Ba4FeNiO8 in Pc (biaxially strained by +0.75% in the (001) plane) was studied in PBE, where its net magnetic moment μ equals 0.43 μB per atom.
BaPbO3 in Pm-3m (on the lattice of BaMoO3) was studied in PBE+U (remark: doubtful), where its electronic density of states near the Fermi level (within about 0.2 eV) equals 0.038 states/eV per atom.